DFT results

Formula  System  Theory  Remark  Result
clean Ru(0001)  band of the symmetric W-C stretch of C bonded to O and W (one mode per cell) at the reacting site before the step W(CO)5* → W(CO)4* + CO* (earlier: W(CO)6 dissociates at its bond to CO), 1.0 nm² cell  r2SCAN+rVV10  such values missed their lab check in r2SCAN+rVV10  harmonic wavenumber 439 cm-1
amorphous In-Zn mixed oxide with a molar In-to-Zn ratio of 1:5  Zn atom (bonded to 4 O; 3.54 Å from the defect) at two interstitial H from a split H2 (charge 0; as one H on metal and a hydroxyl; the metals nearest to either H are Zn at 1.7 Å, Zn at 1.7 Å, Zn at 2.3 Å, Zn at 2.4 Å and Zn at 2.6 Å)  r²SCAN  not checked against measurements; a learned potential made the glass; with the core hole its sign may differ  initial-state Zn 1s binding-energy shift (relative to its element's mean in the defect-free film) 0.03 eV; initial-state Zn 1s binding-energy shift (relative to the same atom without the defect) 0.10 eV